We ran optB88-vdW on Ti2Se (P63/mmc, No. 194) and found that its D(E) averaged from about 0.2 eV below to about 0.2 eV above EF is 0.704 states/eV per atom. We ran r2SCAN on CaAgGeSi2 (I4mm, No. 107) and found that its D(E) averaged from about 0.2 eV below to about 0.2 eV above EF is 0.209 states/eV per atom, its Drude plasma energy ħω_p averaged over directions is 5.571 eV, its in-plane Drude plasma frequency is 6.607 eV, its Drude plasma energy ħω_p along the c axis is 2.408 eV, its ρ0λ averaged over transport directions is 17.98 10⁻¹⁶ Ω m² and its (ρλ)_ab is 13.14 10⁻¹⁶ Ω m². We ran optB88-vdW on Pd2P (Fm-3m, No. 225) and found that its D(E) averaged from about 0.2 eV below to about 0.2 eV above EF is 0.693 states/eV per atom and its average vF is 5.678 10⁵ m/s. When IrAuCu2 (R3m, No. 160) (using the NiAuCu2 cell parameters) is calculated with N12, the D(E) averaged from about 0.2 eV below to about 0.2 eV above EF is 0.611 states/eV per atom and the average vF is 4.315 10⁵ m/s. When Ti2Rh (I4/mmm) (-3.6% biaxial strain in the (001) plane) is calculated with r2SCAN (remark: doubtful: the average over energy may be far from the value at the Fermi level itself, and can even change the other way), the D(E) averaged from about 0.2 eV below to about 0.2 eV above EF is 0.427 states/eV per atom. When MnRh2 (C2/m, No. 12) is calculated with PBEsol (remark: not the ground state), the D(E) averaged from about 0.2 eV below to about 0.2 eV above EF is 1.264 states/eV per atom, the spin polarization near EF is 37.16 %, the Hill-averaged shear modulus GH is 128.6 GPa, the Hill-averaged Young's modulus is 320.9 GPa, the largest local magnetic moment (spin contribution) is 2.810 μB and the ν (Hill average) is 0.248. When ZrV4W (F-43m, No. 216) (using the TiV4W cell parameters) is calculated with HSE03, the D(E) averaged from about 0.2 eV below to about 0.2 eV above EF is 1.084 states/eV per atom. We ran SCAN on Sn2Si2CGe3 (Amm2) (at 2 GPa) and found that its D(E) averaged from about 0.2 eV below to about 0.2 eV above EF is 0.113 states/eV per atom. We ran HSE06 on Mg4IrCuIn2 (P-6m2, No. 187) and found that its D(E) averaged from about 0.2 eV below to about 0.2 eV above EF is 0.298 states/eV per atom. When Sc2GeSe (R-3m, No. 166) is calculated with HSE06, the D(E) averaged from about 0.2 eV below to about 0.2 eV above EF is 0.125 states/eV per atom. We ran SCAN on Si7C (Pm) (on the lattice of Ge7C) and found that its D(E) averaged from about 0.2 eV below to about 0.2 eV above EF is 0.041 states/eV per atom. When ZrCuAuZn (F-43m, No. 216) is calculated with HSEsol, the D(E) averaged from about 0.2 eV below to about 0.2 eV above EF is 0.268 states/eV per atom and the average vF is 6.110 10⁵ m/s. When Zr2CSi (P63/mmc, No. 194) is calculated with LDA (VWN), the D(E) averaged from about 0.2 eV below to about 0.2 eV above EF is 0.372 states/eV per atom. When Sn3InO (Pm-3m, No. 221) ((001) plane strained biaxially by -2%) is calculated with r2SCAN, the D(E) averaged from about 0.2 eV below to about 0.2 eV above EF is 0.406 states/eV per atom and the average in-plane normal stress (+ tensile, − compressive) is -2.387 GPa. We ran vdW-DF2 on Co2PtNiAl2 (P4mm, No. 99) and found that its D(E) averaged from about 0.2 eV below to about 0.2 eV above EF is 0.879 states/eV per atom, its spin polarization near EF is -43.20 % and its largest local magnetic moment (spin contribution) is 1.337 μB. When YIr2Ga2 (I4/mmm, No. 139) is calculated with PBEsol+U+SOC, the D(E) averaged from about 0.2 eV below to about 0.2 eV above EF is 0.497 states/eV per atom. When V2CrFe (Fm-3m, No. 225) is calculated with r2SCAN, the D(E) averaged from about 0.2 eV below to about 0.2 eV above EF is 0.334 states/eV per atom and the average vF is 3.466 10⁵ m/s. When FeIr2Rh (I-4m2) (at 4 GPa) is calculated with mBEEF, the D(E) averaged from about 0.2 eV below to about 0.2 eV above EF is 0.710 states/eV per atom, the average vF is 4.067 10⁵ m/s, the spin polarization near EF is 13.56 % and the largest local magnetic moment (spin contribution) is 3.111 μB. We ran r2SCAN+D3(BJ)-ATM on AgZrZnSn (Pmmm, No. 47) and found that its D(E) averaged from about 0.2 eV below to about 0.2 eV above EF is 0.317 states/eV per atom and its average vF is 6.862 10⁵ m/s. We ran r2SCAN on MgZnIn (F-43m, No. 216) and found that its D(E) averaged from about 0.2 eV below to about 0.2 eV above EF is 0.323 states/eV per atom, its average vF is 11.12 10⁵ m/s, its Drude plasma energy ħω_p averaged over directions is 7.266 eV and its ρ0λ averaged over transport directions is 11.27 10⁻¹⁶ Ω m². We ran r2SCAN on Mg2PdNi (P4/mmm) and found that its D(E) averaged from about 0.2 eV below to about 0.2 eV above EF is 0.348 states/eV per atom, its Drude plasma energy ħω_p averaged over directions is 6.120 eV, its in-plane Drude plasma frequency is 5.392 eV, its Drude plasma energy ħω_p along the c axis is 7.362 eV, its ρ0λ averaged over transport directions is 12.31 10⁻¹⁶ Ω m² and its (ρλ)_ab is 16.16 10⁻¹⁶ Ω m². We ran PBEsol on AuGeAs (P3m1, No. 156) and found that its D(E) averaged from about 0.2 eV below to about 0.2 eV above EF is 0.432 states/eV per atom and its average vF is 10.12 10⁵ m/s. We ran HSE06 on GePb2C2Sn (I-4m2, No. 119) and found that its D(E) averaged from about 0.2 eV below to about 0.2 eV above EF is 0.362 states/eV per atom. We ran LDA (VWN) on RuCuGa2 (P4/mmm, No. 123) and found that its D(E) averaged from about 0.2 eV below to about 0.2 eV above EF is 0.493 states/eV per atom and its average vF is 5.315 10⁵ m/s. We ran r2SCAN on Zr2Co (I4/mcm, No. 140) and found that its D(E) averaged from about 0.2 eV below to about 0.2 eV above EF is 1.045 states/eV per atom. When CdSnO2 (I-42d, No. 122) is calculated with r2SCAN+rVV10, the D(E) averaged from about 0.2 eV below to about 0.2 eV above EF is 0.150 states/eV per atom. We ran PBEsol on Li4Pd4Ge (I4/mmm, No. 139) and found that its D(E) averaged from about 0.2 eV below to about 0.2 eV above EF is 0.443 states/eV per atom, its elastic tensor component C11 is 212.5 GPa, its elastic tensor component C12 is 40.31 GPa, its elastic tensor component C13 is 65.77 GPa, its elastic tensor component C33 is 120.8 GPa and its elastic tensor component C44 is 53.35 GPa. When MgYIr2Ga2 (P-3m1) (-2% biaxial strain in the (0001) plane) is calculated with HSE06, the D(E) averaged from about 0.2 eV below to about 0.2 eV above EF is 0.174 states/eV per atom, the energy relative to the unstrained structure is 15.34 meV per atom and the average in-plane normal stress (+ tensile, − compressive) is -7.084 GPa. We ran r2SCAN-L on Sc3GeSe2 (Immm, No. 71) and found that its D(E) averaged from about 0.2 eV below to about 0.2 eV above EF is 0.354 states/eV per atom. We ran HSE06 on Zn4RhNi (I4/mmm, No. 139) and found that its D(E) averaged from about 0.2 eV below to about 0.2 eV above EF is 0.332 states/eV per atom, its Hill-averaged shear modulus GH is 44.93 GPa, its Hill-averaged Young's modulus is 118.2 GPa and its ν (Hill average) is 0.315. We ran HSE06 on MoIr3 (P63/mmc) (+1.5% biaxial strain in the (0001) plane, other dimensions held) and found that its D(E) averaged from about 0.2 eV below to about 0.2 eV above EF is 0.433 states/eV per atom, its energy relative to the unstrained structure is 17.64 meV per atom and its average in-plane normal stress (+ tensile, − compressive) is 12.68 GPa. We ran r2SCAN on Rh2Sn3Pb (Fmm2) and found that its D(E) averaged from about 0.2 eV below to about 0.2 eV above EF is 0.394 states/eV per atom.